Simulation summary

O2 as a molecular interstitial in an amorphous oxide with cation composition Ga:Zn = 5:1, averaged over sites bordering voids, Fermi level at the bottom of the conduction band, O2 gas as reference by HSE06 (relaxed in HSE06) (remark: a learned potential made the glass; not checked against measurements, and a related check on crystals missed; without dispersion) → formation energy at charge 0 1.17 eV, formation energy at charge -1 0.03 eV, formation energy at charge -2 -0.88 eV
monoclinic HfO2(010) between TiN(001) electrodes, O atom (bonded to 1 Si at 1.61 Å and 1 Hf at 2.00 Å with an angle of 141°; bonded to the added Si; 4.1 Å into the monoclinic HfO2(010) from the electrode's outer plane) at Si on Hf's site (3.1 Å into the monoclinic HfO2(010) from the electrode's outer plane) in a stack by r2SCAN ΔSCF (remark: atoms' shifts narrowly missed their lab check; one small model of the interface; the stack has a lower, rebuilt form; includes a wider rearrangement of the stack; the oxide's binding energies are probably too high) → O 1s XPS peak position in binding energy (EF = 0, calibrated to one measured peak) 532.13 eV
Nb at the (10-13)[1-210] symmetric tilt grain boundary of hcp Ru, one impurity atom per 0.67 nm² by r²SCAN (remark: only its sign was checked against measurements; the host has moments that may be an artifact) → Rice-Wang ΔW_sep per solute, most favorable free-surface site on either side of the fracture (< 0 embrittling) 0.07 eV, segregation-induced change in ideal work of fracture per unit area, solute at its most stable site on either fracture surface 0.02 J/m²
non-crystalline In–Ga–Zn oxide with [In]:[Ga]:[Zn] = 2:1:1, In atom (bonded to 6 O; 2.50 Å from the defect) at interstitial H (charge +1; as a hydroxyl; nearest metals In at 2.5 Å, In at 2.5 Å, Ga at 2.5 Å, Ga at 2.5 Å and In at 2.9 Å) by r²SCAN (remark: such values missed their lab check, which had only other elements; a learned potential made the glass) → nuclear quadrupole interaction constant C_Q(¹¹⁵In) 303 MHz, asymmetry parameter η of the electric field gradient tensor 0.51
amorphous gallium-zinc oxide (1:5 Ga:Zn), Ga atom (bonded to 4 O; 3.33 Å from the defect) at an O vacancy (charge +2; the missing O was bonded to 2 Ga and 1 Zn; nearest metals Ga at 2.1 Å, Zn at 2.6 Å, Zn at 3.0 Å, Ga at 3.3 Å and Zn at 3.4 Å) by HSE06 on r2SCAN geometries (remark: such values missed their lab check; a learned potential made the glass) → ⁷¹Ga C_Q 13.6 MHz
bare wurtzite ZnO(10-10), O atom (in CHO2; bonded to C, and to Zn of the surface; one of 2 alike) of reacted HCOOH (split into CHO2 (on Zn) and H (on O)), coverage 0.75 per nm² by HSE06 ΔSCF on r2SCAN+rVV10 geometries (remark: not checked against measurements; other products may be lower) → O 1s binding energy shift relative to O bonded to C in gas-phase HCOOH -1.60 eV
GaN(0001), with three F for every four top Ga atoms, after replacing 2.9 N per nm² by 3 F each, removal of one surface atom as GaF3(g), 1.05 nm² cell by HSE06//r2SCAN+rVV10 (remark: not checked against measurements; a rebuilt layer, which a real surface needn't reach; an upper bound; the polar slab has an unscreened field) → energy required for removal at the least strongly held site found, any ligands being taken from the surface 1.43 eV
an In vacancy near the interface of pseudomorphic In0.5Ga0.5As on InP(001), 5.1 Å into the In0.5Ga0.5As from interface 1, at a site bonded to 4 As by HSE06 (remark: one site in one model) → total spin magnetic moment (q = -2) 1 μB, closest As–As distance across the vacancy at charge -2 3.54 angstrom, max. Hirshfeld spin per atom (As, q = -2) 0.52 μB